Calculated properties

r²SCAN predicts that a neutral In-on-Al antisite (site 3 of 3) in InAl5 in P4/mmm (54-atom cell) has a mean radial displacement of the defect's first coordination shell (positive outward) of 0.068 Å and a largest displacement of a host atom of 0.102 Å.
MS1 predicts that GaTi₂C (112̄0) in R3̄m (slab thickness = 6.1 Å) (remark: doubtful: it includes the strain energy of another functional's geometry) has a surface energy per unit area of 2.54 J m⁻².
HISS gives SbAsO₃ in P2₁/c a calculated direct band gap of 5.246 eV.
BEEF-vdW predicts that Ge3Si2C in P3m1 has an electronic density of states near the Fermi level (within about 0.2 eV) of 0.078 states/eV per atom.
HSE06 gives Zn₅Mn₂ (100) in C2/c (slab thickness = 11.7 Å) (remark: not the ground state) a calculated bandgap energy of 0.00 eV.
PBEsol gives HgMnTe₂ (112̄0) in R3̄m (slab thickness = 3.8 Å) a calculated bandgap energy of 0.25 eV.
mBEEF gives the Sb_Sn defect in SnCs₂Cl₃Br in I4mm (1 out of 5) a total magnetic moment per cell of 0.998 μB and a maximum local spin moment of 0.318 μB.
r2SCAN+D3(BJ) gives InGa3Te2Se2 in P3m1 an a of 3.981 Å and a lattice constant c of 33.43 Å.